DFT results

compound & case & method & remark & result \\
\hline
glassy Y2Si2O7 & one Ar atom, lowest-energy interstitial site of one cell, centre 2.48 Å from the nearest pristine host atom, shortest contact with the host Ar···O 2.78 Å & r2SCAN+rVV10 & not checked against measurements; a learned potential made the glass & binding energy of the dissolved species in the host (free gas as zero, negative if bound) 0.45 eV; zero-point energy (ZPE) contribution to the energy of solution 0.03 eV \\
SiHCl2 adsorbed on Si-terminated tetragonal WSi2(112) precovered with 9.6 CO per nm² & 1.24 nm² surface supercell & rev-vdW-DF2 & the surface itself rearranges; the layer rearranges into a lower form than its reference; the layer has a lower arrangement that the search missed; the search may have missed a lower arrangement of the layer; may include a further rebuilding of the surface; the layer is metastable & minimum Si-Si bond length between adsorbate and surface 2.37 angstrom; length of the longest Cl-Si bond within the adsorbed species 2.08 angstrom; adsorbate Si–H bond length 1.48 angstrom \\